neutral complex [Ce(C6H6NO6)(H2O)5] in water, distorted capped square antiprismatic, doublet, ligand bound by 1 amine N and 3 carboxyl O; ligand, in any protonation state: nitrilotriacetate / ωB97M-V/SMD//B3LYP-D4 with no outer waters / smallest Ce–O_carboxyl WBI 0.40 / Ce–O(ligand carboxyl) Wiberg bond order (max.) 0.42 / Wiberg bond order between cerium and the ligand's amine nitrogen 0.25 / min. Ce–O(aqua) Wiberg bond order (WBO) 0.23 / max. WBI(Ce–OH2) 0.27